Computed values

| crystal | space group | case | functional | bulk modulus [GPa] |
|---|---|---|---|---|
| RuNi3 | No. 221 | - | r²SCAN | 253 |
| VNi7 | No. 187 | - | MACE-MPA-0 (machine-learned potential) | 212 |
| Mn2Fe3Ni5 | No. 123 | - | MEAM (force field) | 172 |
| Fe2Ni5Pd5 | Pmm2 | Pmm2 order with 67% unlike pairs | PET-OMat-S (machine-learned potential) | 144 |